First-principles data

isolated Mo adatom on Cu(111) with 25% W in the top layer / DFT-PBEsol (remark: the same calculation in r2SCAN+rVV10 missed its lab check on metal adatoms; functionals disagree on its spin; the added element's arrangement is assumed; one such structure, met by chance) / adsorption energy from the free atom, once it has entered or rearranged the surface -6.401 eV